Computed values

At the GGA-PBE level, the molybdenum tungsten nitride MoWN2 in P-3m1 (-2.4% uniaxial strain along [0001]) shows a mean transverse strain of 0.728 %.

At the GGA-PBEsol level, the Fe-Pt-Ni compound FePtNi6 in P4/mmm (+4.5% biaxial strain in the (001) plane) shows a net magnetic moment of 0.83 μB/atom.